Calculated properties

Q: What does HSE06 give for GeSb2SeTe3 (space group R3m)?
A: The calculated direct band gap is 0.417 eV.

Q: What does PBEsol give for the rhombohedral Y$_{2}$Ni$_{2}$BiSb (11$\bar{2}$0) surface (space group R3m) (4.5-Å-thick slab)?
A: The calculated direct band gap is 0.322 eV.